Compound & Symmetry & Case & Method & Result \\
\hline
Rb2Ge2SiO7 & P2_1 & - & r2SCAN+rVV10 & modulus of elasticity in shear 34 GPa; elastic modulus (E) 86 GPa \\
rubidium lithium selenide (RbLiSe) & P4/nmm & - & r2SCAN+rVV10 & net magnetization 0.00 μB/atom \\
calcium magnesium tin sulfide (CaMgSnS4) & P4_122 & (110) slab & r2SCAN+rVV10 & specific surface energy 0.58 J m⁻² \\
monoclinic InVO4 & C2/m & - & r2SCAN+rVV10 & theoretical E_g 3.35 eV \\
magnesium zinc beryllium selenide (MgZnBe2Se4) & Pc & - & HSE06 & theoretical minimum direct band gap 3.71 eV \\
scandium hafnium tantalum carbide (Sc2Hf4Ta2C7) & P-3m1 & - & r²SCAN & formation energy -0.93 eV atom⁻¹ \\
Ge6N7 & P6/m & - & HSE06 & theoretical E_g 2.95 eV \\
aluminum iridium oxide (AlIr2O6) & Pbcn & (131) slab & r²SCAN & specific surface energy 1.71 J m⁻² \\
Na4CaWN4 & Cm & - & r²SCAN & formation energy -0.64 eV atom⁻¹ \\
Rb5Na2Ag8V5O20 & I-4 & - & HSE06 & theoretical E_g 3.02 eV \\
Pd2Be9Zn intermetallic & P-4m2 & - & r²SCAN & net magnetization 0.00 μB/atom \\
CsLa2RuTe2 & P-3m1 & - & r²SCAN & mass density 5.70 g/cm3; decomposition energy ΔE_d (compound minus competing phases) 359 meV/atom; cohesive energy 4.16 eV atom⁻¹ \\
nickel molybdenum nitride (NiMoN2) & P6_3/mmc & - & r²SCAN & maximum local moment m_max 1.37 Bohr magnetons; saturation magnetic polarisation J_s 0.00 T; absolute spin polarisation at the Fermi level 0.00 %; energy change from FM to the most stable non-FM ordering -114 meV per magnetic atom \\
ZrCu4Cd intermetallic & F-43m & face: (1 0 0) & r2SCAN, with faces that a learned potential relaxed and DFT didn't & formation energy of a 5 nm nanoparticle from MLIP-relaxed slabs (no DFT relaxation) 0.045 eV atom⁻¹ \\
scandium titanium boride (ScTi2B6) & R-3m & (10-12) slab & r²SCAN & specific surface energy 3.29 J m⁻² \\
Sb3TeBr7 & P3m1 & - & vdW-DF3-opt2 & mass density 4.79 g/cm3; decomposition energy ΔE_d (compound minus competing phases) 15 meV/atom \\